BaCa₂Br₆ in P3̄1m was studied in r²SCAN+rVV10, where its formation energy per atom equals -2.35 eV atom⁻¹. Within PBE, Mn2WO6 in P-31c is found to have a formation energy per atom of -1.83 eV atom⁻¹. Within r²SCAN, LaIrTe in Pnma is found to have a formation energy per atom of -1.07 eV atom⁻¹. Within r²SCAN+rVV10, lead phosphate in C2 is found to have a formation energy per atom of -2.10 eV atom⁻¹. As measured, Pb3(PO4)2 (C2/c) has a formation enthalpy of -620.3 kcal/mol (single crystal, 298 K). RbMoO₂ in R3̄m was studied in r²SCAN+U, where its formation energy per atom equals -1.84 eV atom⁻¹. SrHgCd in P-6m2 was studied in r²SCAN, where its formation energy per atom equals -0.47 eV atom⁻¹. Within r²SCAN, TlPaWO6 in Ima2 is found to have a formation energy per atom of -2.66 eV atom⁻¹. Tl2ZnCl4 in I-42m was studied in r²SCAN, where its formation energy per atom equals -1.27 eV atom⁻¹. Within r²SCAN, Ruddlesden–Popper Sr₃Ti₂O₇ in I4/mmm is found to have a formation energy per atom of -3.40 eV atom⁻¹. Within r²SCAN+rVV10, AgAuBr₃Cl in C2 is found to have a formation energy per atom of -0.36 eV atom⁻¹. InTeI in P21/c was studied in r²SCAN+rVV10, where its formation energy per atom equals -0.53 eV atom⁻¹. NiTa₄Te₄ in P4/m was studied in r²SCAN+rVV10, where its formation energy per atom equals -0.37 eV atom⁻¹.